We ran r2SCAN+SOC on TaNb4Mo in Cmmm and found that its near-Fermi-level density of states (DOS, window half-width ≈ 0.2 eV) is 1.178 states/eV per atom. We ran BEEF-vdW on WCuAl in Imma and found that its near-Fermi-level density of states (DOS, window half-width ≈ 0.2 eV) is 0.334 states/eV per atom. We ran HSE03+SOC on Ti2WIn in P4/mmm (+1% [110] uniaxial strain) and found that its near-Fermi-level density of states (DOS, window half-width ≈ 0.2 eV) is 0.485 states/eV per atom, its average electron speed at the Fermi level is 4.065 10⁵ m/s, its strain energy Es is 1.156 meV/atom and its tension-positive uniaxial stress is 2.127 GPa. We ran HISS on Sc2NiPd in P4/mmm (remark: doubtful) and found that its near-Fermi-level density of states (DOS, window half-width ≈ 0.2 eV) is 0.454 states/eV per atom. We ran BLYP on NiAs-type AuSn and found that its near-Fermi-level density of states (DOS, window half-width ≈ 0.2 eV) is 0.385 states/eV per atom and its average electron speed at the Fermi level is 10.59 10⁵ m/s. When Ti2WAl3 in P-3m1 is calculated with DFT-LDA, the near-Fermi-level density of states (DOS, window half-width ≈ 0.2 eV) is 0.342 states/eV per atom. We ran r2SCAN meta-GGA on TaNb in Fd-3m and found that its near-Fermi-level density of states (DOS, window half-width ≈ 0.2 eV) is 1.347 states/eV per atom, its average electron speed at the Fermi level is 5.631 10⁵ m/s, its free-carrier plasma energy averaged over all directions is 8.901 eV and its direction-averaged ρλ is 4.194 10⁻¹⁶ Ω m². We ran DFT-LDA on Al5N2As2Sb in R3m (remark: doubtful) and found that its near-Fermi-level density of states (DOS, window half-width ≈ 0.2 eV) is 0.188 states/eV per atom. We ran TM on LaRhNiGa2 in I-4m2 and found that its near-Fermi-level density of states (DOS, window half-width ≈ 0.2 eV) is 0.659 states/eV per atom. When Sc2Si in P63/mmc is calculated with DFT (PBEsol), the near-Fermi-level density of states (DOS, window half-width ≈ 0.2 eV) is 1.334 states/eV per atom. When AlTe in P63/mmc is calculated with rev-vdW-DF2, the near-Fermi-level density of states (DOS, window half-width ≈ 0.2 eV) is 0.290 states/eV per atom, the average electron speed at the Fermi level is 5.430 10⁵ m/s and the energy per atom referenced to the R3m structure is 260.7 meV/atom. We ran r2SCAN+SOC on TiRh7 in Fm-3m ((001)-plane biaxial strain: +1%) and found that its near-Fermi-level density of states (DOS, window half-width ≈ 0.2 eV) is 0.867 states/eV per atom, its strain energy Es is 3.568 meV/atom and its mean biaxial stress (tension positive) is 4.081 GPa. We ran SG4 on TiAgAl5 in P4/mmm and found that its near-Fermi-level density of states (DOS, window half-width ≈ 0.2 eV) is 0.392 states/eV per atom. When Si5GeSn4 in R3m (under an applied pressure of 2 GPa) is calculated with optB86b-vdW, the near-Fermi-level density of states (DOS, window half-width ≈ 0.2 eV) is 0.027 states/eV per atom. We ran HSE06 hybrid DFT on MgZr2Au in P4mm (using the MgZr2Rh cell parameters) and found that its near-Fermi-level density of states (DOS, window half-width ≈ 0.2 eV) is 0.326 states/eV per atom and its average electron speed at the Fermi level is 5.278 10⁵ m/s. We ran HSE06 hybrid DFT on L12 Ag3In (applied [001]–[110] shear of +1.12%) and found that its near-Fermi-level density of states (DOS, window half-width ≈ 0.2 eV) is 0.245 states/eV per atom, its average electron speed at the Fermi level is 14.23 10⁵ m/s, its strain energy Es is 0.365 meV/atom and its shear stress is 0.578 GPa.